## cubic Y2O3 (Ia-3), F on O's site next to F on O's site, charge -1, spin 1/2, about C1 symmetry, nucleus: Y with 6 O at 2.24 to 2.37 Å, 3.74 Å from the atom with the most spin
HSE06 results
spin density integrated over the atom's Voronoi cell: 0.120 electrons
l = 0 projected spin population in the atom's PAW sphere: 0.004 electrons
p contribution to the site's PAW-sphere spin magnetisation: 0.019 electrons
N_d↑ − N_d↓ in the atom's PAW sphere: 0.057 electrons
f-projected spin magnetization within the atom's PAW sphere: 0.004 electrons

## 4H-SiC (P63mc), B on Si's site next to S on C's site, 4H polytype, charge 0, spin 1/2, on the hexagonal site of C and the hexagonal site of Si, about Cs symmetry, nucleus: Si with 3 C at 1.83 to 1.84 Å and 1 S at 2.23 Å, with the most spin
DD-PBE0 on HSE06 geometries results
remark: the cell is far too small for this state; sensitive to the k-mesh
spin density integrated over the atom's Voronoi cell: 0.120 electrons

## polar orthorhombic HfO₂ (Pca2₁), (Mg(Hf) + v(O)) complex, charge +1, spin 1/2, on the O site with 3 Hf at a mean 2.10 Å, about C1 symmetry, nucleus: Hf with 7 O at 2.09 to 2.21 Å, 2.14 Å from the atom with the most spin
PBEsol on HSE06 geometries results
remark: this charge is never the stable one; the electron may be partly the host's own
spin density integrated over the atom's Voronoi cell: -0.010 electrons

## zinc-blende SiGe (F-43m), interstitial Co, an ordered alloy, charge +1, spin 1, about Td symmetry, nucleus: Si with 4 Ge at 2.40 to 2.44 Å and 1 Co at 2.45 Å, 2.45 Å from the atom with the most spin, mean of 4 alike
PBEsol on HSE06 geometries results
spin density integrated over the atom's Voronoi cell: 0.039 electrons

## baddeleyite (ZrO₂), (F(O) + Hf(Zr)) complex, charge 0, spin 1/2, on the O site with 3 Zr at a mean 2.09 Å, about C1 symmetry, nucleus: Hf with 6 O at 2.04 to 2.24 Å and 1 F at 2.12 Å, part of the defect, 4.18 Å from the atom with the most spin
DD-PBE0 on HSE06 geometries results
spin density integrated over the atom's Voronoi cell: 0.002 electrons

## alpha-Al₂O₃, (Si(Al) + Zr(Al)) complex, charge +1, spin 1/2, about C1 symmetry, nucleus: Al with 6 O at 1.84 to 1.98 Å, 3.66 Å from the atom with the most spin
r²SCAN on HSE06 geometries results
remark: this charge is never the stable one
spin density integrated over the atom's Voronoi cell: 0.003 electrons

## rutile SnO₂, (In(Sn) + In(Sn)) complex, charge -1, spin 1/2, about Cs symmetry, nucleus: Sn with 6 O at 2.04 to 2.07 Å, 4.89 Å from the atom with the most spin, mean of 2 alike
PBEsol on HSE06 geometries results
spin density integrated over the atom's Voronoi cell: -0.001 electrons

## low quartz (SiO₂), (Al(Si) + Sn(Si)) complex, charge 0, spin 1/2, about C1 symmetry, nucleus: Si with 4 O at 1.61 to 1.62 Å, 3.68 Å from the atom with the most spin
HSE06 results
remark: HSE06, which gave the structure, may spread the hole too far
spin density integrated over the atom's Voronoi cell: -0.001 electrons
l = 0 projected spin population in the atom's PAW sphere: -0.001 electrons
p contribution to the site's PAW-sphere spin magnetisation: -0.001 electrons
N_d↑ − N_d↓ in the atom's PAW sphere: 0.002 electrons

## zircon-type HfSiO₄, (P(Si) + Y(Hf)) complex, charge +1, spin 1/2, about Cs symmetry, nucleus: P with 4 O at 1.53 to 1.54 Å, part of the defect, 5.28 Å from the atom with the most spin
DD-PBE0 on HSE06 geometries results
spin density integrated over the atom's Voronoi cell: 0.000 electrons

## zincblende InP (F-43m), In(P) defect, charge +3, spin 1/2, about Cs symmetry, nucleus: In with 3 In at 2.87 to 3.06 Å and 2 P at 3.00 to 3.30 Å, part of the defect and with the most spin
r²SCAN on HSE06 geometries results
remark: this charge is never the stable one
spin density integrated over the atom's Voronoi cell: 0.257 electrons

## ZrSiO4 (I41/amd), N on O's site next to N on O's site, charge -1, spin 1/2, about C1 symmetry, nucleus: Si with 3 O at 1.62 to 1.63 Å and 1 N at 1.71 Å, 1.71 Å from the atom with the most spin
r²SCAN on HSE06 geometries results
remark: this charge is never the stable one
spin density integrated over the atom's Voronoi cell: 0.010 electrons

## A-La₂O₃, (F(O) + Si(La)) complex, charge +1, spin 1/2, on the O site with 6 La at a mean 2.73 Å, about C1 symmetry, nucleus: La with 7 O at 2.34 to 2.79 Å, 3.85 Å from the atom with the most spin
DD-PBE0 on HSE06 geometries results
remark: this charge is never the stable one; the cell is far too small for this state
spin density integrated over the atom's Voronoi cell: 0.005 electrons

## wurtzite GaN (P6₃mc), (Sc(Ga) + v(N)) complex, charge -1, spin 1, about Cs symmetry, nucleus: Ga with 4 N at 1.94 to 1.95 Å, 5.08 Å from the atom with the most spin
DD-PBE0 on HSE06 geometries results
remark: the ground state is unsure
spin density integrated over the atom's Voronoi cell: 0.013 electrons

## Si₂N₂O (Cmc2₁), (C(N) + O(N)) complex, charge +1, spin 1/2, about C1 symmetry, nucleus: Si with 1 O at 1.61 Å, 2 N at 1.72 to 1.73 Å and 1 C at 1.81 Å, 1.81 Å from the atom with the most spin
HSE06 results
spin density integrated over the atom's Voronoi cell: 0.012 electrons
l = 0 projected spin population in the atom's PAW sphere: -0.004 electrons
p contribution to the site's PAW-sphere spin magnetisation: -0.006 electrons
N_d↑ − N_d↓ in the atom's PAW sphere: 0.007 electrons

## zincblende GaAs, (N(As) + O(As)) complex, charge 0, spin 1/2, about Cs symmetry, nucleus: Ga with 4 As at 2.45 to 2.46 Å, 4.06 Å from the atom with the most spin, mean of 2 alike
PBEsol on HSE06 geometries results
remark: this charge is never the stable one
spin density integrated over the atom's Voronoi cell: 0.022 electrons

## diamond-cubic Ge (Fd-3m), (Sb(Ge) + v(Ge)) complex, at the measured lattice, charge -2, spin 1/2, about Cs symmetry, nucleus: Ge with 4 Ge at 2.46 to 2.52 Å, 4.46 Å from the atom with the most spin, mean of 2 alike
r²SCAN on HSE06 geometries results
remark: probably depends on the cell's size
spin density integrated over the atom's Voronoi cell: 0.014 electrons

## zincblende GaP (F-43m), (N(P) + v(Ga)) complex, charge -1, spin 1, about C3v symmetry, nucleus: Ga with 4 P at 2.36 to 2.37 Å, 4.6 Å from the atom with the most spin, mean of 6 alike
r²SCAN on HSE06 geometries results
spin density integrated over the atom's Voronoi cell: -0.001 electrons

## diamond (C), (O(C) + O(C)) complex, charge -1, spin 1/2, about Cs symmetry, nucleus: C with 4 C at 1.48 to 1.55 Å, 1.48 Å from the atom with the most spin, mean of 2 alike
r²SCAN on HSE06 geometries results
spin density integrated over the atom's Voronoi cell: -0.008 electrons

## zincblende BN, vanadium-on-boron substitution, charge +1, spin 1/2, about D2d symmetry, nucleus: V with 4 N at 1.79 Å, part of the defect and with the most spin
HSE06 results
spin density integrated over the atom's Voronoi cell: 0.943 electrons
l = 0 projected spin population in the atom's PAW sphere: 0.008 electrons
p contribution to the site's PAW-sphere spin magnetisation: 0.001 electrons
N_d↑ − N_d↓ in the atom's PAW sphere: 0.952 electrons

## HfZrO4 (Pc), Y on Hf's site, polar orthorhombic phase, Hf and Zr in alternate (001) planes, charge 0, spin 1/2, about C1 symmetry, nucleus: Y with 7 O at 2.15 to 2.43 Å, part of the defect, 4.66 Å from the atom with the most spin
PBEsol on HSE06 geometries results
remark: a lower, rearranged state exists; the defect's images may have set the spin's place
spin density integrated over the atom's Voronoi cell: 0.003 electrons

## α-quartz GeO₂, (F(O) + Y(Ge)) complex, charge +1, spin 1/2, about C1 symmetry, nucleus: Y with 5 O at 2.00 to 2.76 Å and 1 F at 2.19 Å, part of the defect, 2.63 Å from the atom with the most spin
PBEsol on HSE06 geometries results
spin density integrated over the atom's Voronoi cell: -0.006 electrons

## wurtzite AlN (P63mc), Sb on N's site, charge +1, spin 1/2, about C3v symmetry, nucleus: Al with 4 N at 1.85 to 1.95 Å and 1 Al at 2.61 Å, 4.73 Å from the atom with the most spin, mean of 3 alike
HSE06 results
spin density integrated over the atom's Voronoi cell: 0.007 electrons
l = 0 projected spin population in the atom's PAW sphere: 0.001 electrons
p contribution to the site's PAW-sphere spin magnetisation: 0.003 electrons
N_d↑ − N_d↓ in the atom's PAW sphere: 0.001 electrons

## rocksalt MgO, Au(Mg) defect, charge +1, spin 1, about Oh symmetry, nucleus: Au with 6 O at 2.17 Å, part of the defect and with the most spin
PBEsol on HSE06 geometries results
spin density integrated over the atom's Voronoi cell: 0.850 electrons

## beta-Si3N4 (P63/m), interstitial Ir, charge 0, spin 1/2, about C1 symmetry, nucleus: Si with 4 N at 1.73 to 1.75 Å, 3.18 Å from the atom with the most spin
r²SCAN on HSE06 geometries results
spin density integrated over the atom's Voronoi cell: 0.000 electrons